[HSE06 hybrid DFT] monoclinic AlB2N3 (No. 8), uniaxial strain ∥ [100]: -3%: computed smallest direct gap = 4.720 eV